{"compound": "TiO2/HfO2 superlattice (rutile phase, (110) stacking)", "system": "1/1 cation monolayers per period, unstressed, Pm symmetry, axes as in the undistorted rutile cell, a ≤ b", "method": "PBEsol on r2SCAN+rVV10 geometries", "remark": "not checked against measurements", "average Born effective charge of O along the a axis [e]": -2.73, "bb component of the Born effective charge tensor averaged over O sites [e]": -2.73, "avg. O Born effective charge (BEC, cc component) [e]": -3.24}
{"compound": "Ga-doped anatase TiO2 with 4 Ga substituting for Ti and 2 oxygen vacancies per 8 formula units", "system": "most stable configuration found, fully relaxed cell, P1 symmetry, ideal anatase axes with a ≤ b", "method": "PBEsol on r2SCAN+rVV10 geometries", "remark": "not checked against measurements; the anatase cell is probably only metastable; the anatase cell is partly reconstructed", "average Born effective charge of O along the a axis [e]": -2.28, "bb component of the Born effective charge tensor averaged over O sites [e]": -2.40, "avg. O Born effective charge (BEC, cc component) [e]": -2.55}
{"compound": "RP-structured Sr3Hf2O7", "system": "C2/c film, (001) orientation, biaxial strain of -2%, a ≤ b along the ideal Ruddlesden-Popper axes", "method": "PBEsol on r2SCAN+rVV10 geometries", "remark": "not checked against measurements", "average Born effective charge of O along the a axis [e]": -2.64, "bb component of the Born effective charge tensor averaged over O sites [e]": -2.64, "avg. O Born effective charge (BEC, cc component) [e]": -2.65}
{"compound": "RP-structured Sr5Ti4O13", "system": "(001) film at -3% biaxial strain, space group Ccce, the ideal Ruddlesden-Popper cell's axes a ≤ b", "method": "PBEsol on r2SCAN+rVV10 geometries", "remark": "not checked against measurements", "average Born effective charge of O along the a axis [e]": -3.22, "bb component of the Born effective charge tensor averaged over O sites [e]": -3.22, "avg. O Born effective charge (BEC, cc component) [e]": -2.86}
{"compound": "12-formula-unit anatase TiO2 cell containing 2 Bi_Ti and 1 oxygen vacancy (V_O)", "system": "most stable configuration found, fully relaxed cell, P1 symmetry, ideal anatase axes with a ≤ b", "method": "PBEsol on r2SCAN+rVV10 geometries", "remark": "not checked against measurements; the anatase cell is partly reconstructed", "average Born effective charge of O along the a axis [e]": -2.84, "bb component of the Born effective charge tensor averaged over O sites [e]": -2.94, "avg. O Born effective charge (BEC, cc component) [e]": -2.68}
{"compound": "perovskite-phase LaErO3", "system": "Pnma, stress-free, axes apc ≤ bpc ≤ cpc", "method": "PBEsol on r2SCAN+rVV10 geometries", "remark": "not checked against measurements", "average Born effective charge of O along the a axis [e]": -2.74, "bb component of the Born effective charge tensor averaged over O sites [e]": -2.74, "avg. O Born effective charge (BEC, cc component) [e]": -2.54}
{"compound": "rutile TiO2 with 1 Hf for Ti in 8 formula units", "system": "(101) film clamped to the lattice of SnO2, space group P1, the ideal rutile cell's axes", "method": "PBEsol on r2SCAN+rVV10 geometries", "remark": "not checked against measurements; for one orientation of the dopants", "average Born effective charge of O along the a axis [e]": -2.72, "bb component of the Born effective charge tensor averaged over O sites [e]": -2.71, "avg. O Born effective charge (BEC, cc component) [e]": -3.61}
{"compound": "TiO2/ZrO2 superlattice (rutile phase, (001) stacking)", "system": "1 and 3 cation planes in turn, stress-free, space group Cmmm, the ideal rutile cell's axes a ≤ b", "method": "PBEsol on r2SCAN+rVV10 geometries", "remark": "not checked against measurements", "average Born effective charge of O along the a axis [e]": -2.90, "bb component of the Born effective charge tensor averaged over O sites [e]": -2.90, "avg. O Born effective charge (BEC, cc component) [e]": -3.36}
{"compound": "perovskite-phase SrTiO3", "system": "(001) film clamped to the lattice of SrNbO3, space group Ima2, pseudocubic axes a ≤ b", "method": "PBEsol on r2SCAN+rVV10 geometries", "remark": "not checked against measurements", "average Born effective charge of O along the a axis [e]": -2.78, "bb component of the Born effective charge tensor averaged over O sites [e]": -2.78, "avg. O Born effective charge (BEC, cc component) [e]": -3.14}
{"compound": "Al-doped rutile TiO2 with 2 Al replacing Ti and 1 O vacancy per 16 formula units", "system": "one special quasirandom structure, stress-free, monoclinic Cm, axes of the ideal rutile cell ordered a ≤ b", "method": "PBEsol on r2SCAN+rVV10 geometries", "remark": "not checked against measurements", "average Born effective charge of O along the a axis [e]": -2.79, "bb component of the Born effective charge tensor averaged over O sites [e]": -2.79, "avg. O Born effective charge (BEC, cc component) [e]": -3.36}
{"compound": "anatase-phase TiO2 with 1 Ti replaced by Be and 2 O replaced by F in a cell of 8 formula units", "system": "most stable configuration found, fully relaxed cell, P1 symmetry, ideal anatase axes with a ≤ b", "method": "PBEsol on r2SCAN+rVV10 geometries", "remark": "not checked against measurements", "average Born effective charge of O along the a axis [e]": -3.07, "bb component of the Born effective charge tensor averaged over O sites [e]": -2.70, "avg. O Born effective charge (BEC, cc component) [e]": -2.66, "average Born effective charge of F along the a axis [e]": -1.47, "bb component of the Born effective charge tensor averaged over F sites [e]": -2.23, "avg. F Born effective charge (BEC, cc component) [e]": -1.35}
{"compound": "Ga-doped rutile TiO2 with 2 Ga replacing Ti and 1 O vacancy per 8 formula units", "system": "lowest-energy arrangement considered, -2% biaxial epitaxial strain, (001) film, space group Cm, No. 8, ideal rutile axes ordered a ≤ b", "method": "PBEsol on r2SCAN+rVV10 geometries", "remark": "not checked against measurements", "average Born effective charge of O along the a axis [e]": -2.82, "bb component of the Born effective charge tensor averaged over O sites [e]": -2.82, "avg. O Born effective charge (BEC, cc component) [e]": -3.19}
{"compound": "TiO2/GeO2 superlattice (rutile phase, (110) stacking)", "system": "1 and 3 cation planes in turn, stress-free, space group Pmmm, the ideal rutile cell's axes a ≤ b", "method": "PBEsol on r2SCAN+rVV10 geometries", "remark": "not checked against measurements", "average Born effective charge of O along the a axis [e]": -2.29, "bb component of the Born effective charge tensor averaged over O sites [e]": -2.29, "avg. O Born effective charge (BEC, cc component) [e]": -2.62}
{"compound": "La-doped anatase TiO2 with 4 La substituting for Ti and 2 oxygen vacancies per 8 formula units", "system": "most stable configuration found, cell and ions fully relaxed, P21/c symmetry, ideal anatase axes (a ≤ b)", "method": "PBEsol on r2SCAN+rVV10 geometries", "remark": "not checked against measurements; the anatase cell is probably only metastable; the anatase cell is partly reconstructed", "average Born effective charge of O along the a axis [e]": -2.47, "bb component of the Born effective charge tensor averaged over O sites [e]": -2.34, "avg. O Born effective charge (BEC, cc component) [e]": -2.55}
{"compound": "Al-doped rutile TiO2 with 2 Al replacing Ti and 1 O vacancy per 8 formula units", "system": "(101) film, biaxial strain ε = +2%, minimum-energy configuration among those sampled, P1, ideal rutile coordinate system", "method": "PBEsol on r2SCAN+rVV10 geometries", "remark": "not checked against measurements", "average Born effective charge of O along the a axis [e]": -2.45, "bb component of the Born effective charge tensor averaged over O sites [e]": -2.47, "avg. O Born effective charge (BEC, cc component) [e]": -3.01}
{"compound": "perovskite-type SrTiO3 in which lanthanum replaces 1 of the strontium atoms and aluminum replaces 1 of the titanium atoms in 4 formula units", "system": "lowest arrangement found, (110) film clamped to the lattice of SrRuO3, space group P1, pseudocubic axes a ≤ b", "method": "PBEsol on r2SCAN+rVV10 geometries", "remark": "not checked against measurements; for one orientation of the dopants; its symmetry isn't settled", "average Born effective charge of O along the a axis [e]": -2.97, "bb component of the Born effective charge tensor averaged over O sites [e]": -2.91, "avg. O Born effective charge (BEC, cc component) [e]": -2.96}
{"compound": "(110) MgO/BeO superlattice in the rock-salt structure", "system": "(m, n) = (4, 2) cation planes, stress σ = 0, SG P21, apc ≤ bpc", "method": "PBEsol on r2SCAN+rVV10 geometries", "remark": "not checked against measurements", "average Born effective charge of O along the a axis [e]": -1.86, "bb component of the Born effective charge tensor averaged over O sites [e]": -1.94, "avg. O Born effective charge (BEC, cc component) [e]": -1.94}
{"compound": "rutile TiO2 with 2 La for Ti and 1 O vacancy in 8 formula units", "system": "lowest arrangement found, (110) film at +2% biaxial strain, space group P1, the ideal rutile cell's axes a ≤ b", "method": "PBEsol on r2SCAN+rVV10 geometries", "remark": "not checked against measurements; the rutile cell is partly reconstructed; for one orientation of the dopants", "average Born effective charge of O along the a axis [e]": -2.43, "bb component of the Born effective charge tensor averaged over O sites [e]": -2.50, "avg. O Born effective charge (BEC, cc component) [e]": -2.85}